Computed values

* Co(CH3)Cl(a) → CoCl(a) + CH3(a) on the cobalt (0001) surface: optB88-vdW//rev-vdW-DF2 (remark: this method puts whole depositions too far uphill) energy change of the surface reaction, each species adsorbed on its own 0.03 eV
* dissociation of adsorbed CH3Cl into adsorbed CH3 and Cl on the Al/Ni-terminated NiAl(110) surface: r²SCAN+rVV10//rev-vdW-DF2 (remark: not checked against measurements) energy change of the surface reaction, each species adsorbed on its own -1.11 eV
* elementary step CCHCHO* + * → CCHCO* + H* on Ru(0001): optB88-vdW//rev-vdW-DF2 (remark: not checked against measurements) energy change of the surface reaction, each species adsorbed on its own -0.04 eV
* *CH3Cl → *CH3 + *Cl on NbSi2(10-12) (Si-terminated): rev-vdW-DF2 (remark: not checked against measurements) energy change of the surface reaction, each species adsorbed on its own -1.97 eV